{"compound": "(2×1)-reconstructed Si(100) surface with each dimer atom capped by one F", "system": "surface Si atom (bonded to 3 Si, and to N of the adsorbate; 1.4 Å below the adsorbate-free surface's top heavy atom) beside reacted Ti(NMe2)4 (split into C6H18FN3Ti (with F from the slab, with no bond to the surface) and C2H6N (on Si)), 0.85 nm⁻² coverage", "method": "HSE06 ΔSCF on r2SCAN+rVV10 geometries", "remark": "its lab check passed, but had no case like this; other products may be lower", "core-level Si 2p3/2 binding energy (from the vacuum level of the adsorbate-free surface, calibrated to one measured line) [eV]": 106.27, "core-level Si 2p3/2 binding-energy shift (relative to the substrate's own line) [eV]": 0.55}